- amorphous InGaZnO4 generated with a cooling rate of 270 K/ps, O atom (bonded to 2 In, 1 Ga and 1 Zn at 1.94 to 2.36 Å), defect-free, quenched sample 5: r2SCAN with semicore states (remark: such values missed their lab check; a learned potential made the glass) ¹⁷O quadrupole coupling C_Q (eQV_zz/h) 1.57 MHz